Simulation summary

At the transition-state theory on r²SCAN+rVV10 level, the reaction Si-CH3 + H2O → Si-OH + CH4 of one molecule with one Si-CH3 bond in non-crystalline SiC hydrogenated to 42 at.% H (cell formula Si₄₀C₄₄H₆₀) (for one typical 1.88 Å bond joining the target Si (neighbors: 1 H, 3 C) to the leaving C (neighbors: 3 H, 1 Si, angles to this bond 109°, 111° and 115°)) (remark: not checked against measurements; the glass is a bond-switching model; may be several orders of magnitude too high; no tunnelling or back reaction) shows a common logarithm of the rate constant in s⁻¹ at T = 25 °C, given a molecule neighboring the bond of -24.8 and a log10 of the number of reactions per bond per second at 25 °C when equilibrated with the gas at 1 bar of -33.4. At the BEEF-vdW + harmonic transition-state theory on rescaled rev-vdW-DF2 geometries and vibrations level, outward diffusion of O at the ferromagnetic Co(0001) surface (2.1 O atoms/nm², from the lowest-energy site at a depth of 2.15–4.3 Å to the lowest-energy site within 2.15 Å below the surface) shows a log₁₀ rate constant (s⁻¹) at 200 °C of -4.5, a log₁₀ rate constant (s⁻¹) at 300 °C of -1.5 and a log₁₀ rate constant (s⁻¹) at 400 °C of 0.7.